DFT results

SevenNet-0 (machine-learned potential) predicts that a Zn-on-In substitution in NaCl-type indium(II) telluride (1 out of 16) has a substitution energy E$_{sub}$ of 0.26 eV.
HSE06 hybrid DFT predicts that a Zn-on-Al substitution in Sc$_3$RhAl$_3$Si$_2$ (P$\bar{6}$2m) (1 out of 9) has a substitution energy E$_{sub}$ of 0.31 eV.
MACE-MPA-0 (machine-learned potential) gives P substituting for Se (site 1 of 2) in Mo2SeTe3 (P1) (1 in 4) (remark: doubtful: it includes the strain energy of another functional's geometry) a substitution energy E$_{sub}$ of 0.97 eV.
HSE06 hybrid DFT gives a K-on-Cs substitution in Cs$_2$TaBr$_2$I$_4$ (C2/m) (1 out of 8) a substitution energy E$_{sub}$ of 0.40 eV.
DFT (PBEsol) predicts that a Ti-on-Sc substitution in Sc$_6$TeO$_{12}$ (R$\bar{3}$) (1 out of 12) (remark: doubtful: the cell isn't fully relaxed) has a substitution energy E$_{sub}$ of 1.77 eV.
DFT-LDA predicts that a Se-on-As substitution in GaAlNAs (P222$_1$) (1 out of 8) (remark: doubtful: it includes the strain energy of another functional's geometry) has a substitution energy E$_{sub}$ of -0.85 eV.
DFT (PBEsol) predicts that a Br-on-Ru substitution in RuAl$_2$ (Fddd) (1 out of 8) has a substitution energy E$_{sub}$ of 5.83 eV.
HSE06 hybrid DFT predicts that a Ge-on-Ga substitution in CuCd$_2$GaS$_4$ (Cm) (1 out of 4) (remark: doubtful: it includes the strain energy of another functional's geometry) has a substitution energy E$_{sub}$ of 1.87 eV.
TM predicts that a Mn-on-Pb substitution in Ti$_6$Pb$_2$O (P$\bar{3}$m1) (1 out of 6) (remark: doubtful: it includes the strain energy of another functional's geometry) has a substitution energy E$_{sub}$ of 0.92 eV.
r2SCAN meta-GGA predicts that a S-on-As substitution (next to 3 Ga and 1 In) in In$_3$Ga$_4$As$_2$Sb$_5$ (P1) (1 out of 4) (remark: doubtful) has a substitution energy E$_{sub}$ of 0.08 eV.
N12 predicts that Ge substituting for Ga in ScRu2Ga2 (P4/mbm) (1 in 12) (remark: doubtful: it includes the strain energy of another functional's geometry) has a substitution energy E$_{sub}$ of -0.08 eV.
PET-OMat-S (machine-learned potential) gives Ge substituting for Bi (site 1 of 2) in La4Bi3Te (I4/mmm) (1 in 12) a substitution energy E$_{sub}$ of 0.35 eV.
DFT-LDA predicts that a Fe-on-Ir substitution in Cs$_2$IrClBr$_5$ (I4mm) (1 out of 4) (remark: doubtful: it includes the strain energy of another functional's geometry) has a substitution energy E$_{sub}$ of 0.00 eV.
MS-PBEl predicts that a Se-on-S substitution (next to 2 As) in arsenic(V) sulfide (Fdd2) (1 out of 30) (remark: doubtful: it includes the strain energy of another functional's geometry) has a substitution energy E$_{sub}$ of 0.01 eV.
r2SCAN+rVV10 predicts that Co substituting for Pd in PdSn5 (Fmmm) (1 in 4) has a substitution energy E$_{sub}$ of 1.38 eV.
PET-MAD-S 1.6 (machine-learned potential) predicts that a Li-on-Ga substitution in niobium gallium carbide MAX phase (P6$_3$/mmc) (1 out of 8) has a substitution energy E$_{sub}$ of 1.40 eV.
HSE06 hybrid DFT predicts that a P-on-Se substitution in Cd$_2$HgSeTe$_2$ (Cmc2$_1$) (1 out of 6) (remark: doubtful: it includes the strain energy of another functional's geometry) has a substitution energy E$_{sub}$ of 2.07 eV.
rev-vdW-DF2 gives Bi substituting for Se (next to 3 Zr) in ZrPtSe2Te2 (P3m1) (1 in 8) (remark: doubtful: it includes the strain energy of another functional's geometry) a substitution energy E$_{sub}$ of 1.98 eV.
HSE06+D3(BJ) gives Sb substituting for Sn in ZrTi2SnS8 (P2/m) (1 in 4) (remark: doubtful: it includes the strain energy of another functional's geometry) a substitution energy E$_{sub}$ of 0.94 eV.
DFT-LDA predicts that an As-on-Se substitution (site 1 of 4) in HfSeTe (P3m1) (1 out of 16) (remark: doubtful: it includes the strain energy of another functional's geometry) has a substitution energy E$_{sub}$ of 1.65 eV.
DFT (PBEsol) gives a Zr-on-Ta substitution in TiSi$_3$TaC$_5$ (P3m1) (1 out of 4) a substitution energy E$_{sub}$ of 0.02 eV.
PET-OMat-S (machine-learned potential) predicts that a Ti-on-Ta substitution in TaPt$_2$Ni (Pmmn) (1 out of 8) has a substitution energy E$_{sub}$ of -0.35 eV.
HSE06 hybrid DFT predicts that a Sn-on-Bi substitution in LuBi$_2$O$_4$At (P4/mmm) (1 out of 8) (remark: doubtful: it includes the strain energy of another functional's geometry) has a substitution energy E$_{sub}$ of 0.69 eV.
optB86b-vdW gives C substituting for N (6-fold site) in ZnHfN2 (P3m1) (1 in 18) (remark: doubtful: it includes the strain energy of another functional's geometry) a substitution energy E$_{sub}$ of 3.21 eV.
PET-MAD-S 1.6 (machine-learned potential) predicts that a Se-on-S substitution (next to 1 Mg and 3 Zn) in MgZn$_3$S$_2$Te$_2$ (Pm) (1 out of 8) has a substitution energy E$_{sub}$ of 0.20 eV.
AM05 gives a Ga-on-Pb substitution in alpha-lead(IV) oxide (1 out of 8) (remark: doubtful: it includes the strain energy of another functional's geometry) a substitution energy E$_{sub}$ of -0.14 eV.
PET-OMat-S (machine-learned potential) gives Mn substituting for Ti in γ-TiCu (P4/nmm) (1 in 16) a substitution energy E$_{sub}$ of 0.71 eV.
r2SCAN meta-GGA predicts that Mo substituting for Cu in chalcopyrite CuAlS2 (I-42d) (1 in 8) has a substitution energy E$_{sub}$ of 3.06 eV.
DFT (PBEsol) predicts that Nb substituting for Ta (site 3 of 3) in HfTa3C3 (R3m) (1 in 12) has a substitution energy E$_{sub}$ of 0.08 eV.
r2SCAN+D3(BJ)-ATM gives a Ge-on-O substitution (site 2 of 3) in θ-aluminium oxide (C2/m) (1 out of 36) a substitution energy E$_{sub}$ of 12.73 eV.
OFR2 predicts that an In-on-Zn substitution in CdZnTe$_2$ (R3m) (1 out of 7) (remark: doubtful: it includes the strain energy of another functional's geometry) has a substitution energy E$_{sub}$ of 0.77 eV.
DFT (PBEsol) predicts that an O-on-P substitution (site 3 of 3) in Al$_7$N$_4$P$_3$ (Cm) (1 out of 6) has a substitution energy E$_{sub}$ of -3.43 eV.